First-principles data

Calculations on a (100)-oriented surface of CuPd₃Fe [Cmcm, no. 63] (5.8 Å thick film) with HSE (remark: doubtful: the cells may be in different spin or electronic states, so their differences needn't come from the stated change) yield a density of states within about 0.2 eV of the Fermi level of 0.215 states/eV per atom, a spin polarisation near the Fermi level of -24.40 % and a largest spin moment on one atom of 3.840 μB.

Calculations on TlO₃Cl [R3m, no. 160] with r²SCAN (remark: doubtful) yield a hole mass (harmonic mean over directions) of 3.244 m_e.

Calculations on a neutral In vacancy (site 1 of 3) in In5P4As [C2/m] (30-atom cell, from the pure elements) with GGA-PBEsol yield a formation energy of 2.3 eV.

Calculations on a neutral Pd-on-Se antisite in Pd8Zn2Se [P4/mmm] (44-atom cell, from the pure elements) with BEEF-vdW (remark: doubtful: it includes the strain energy of another functional's geometry) yield a formation energy of 2.3 eV.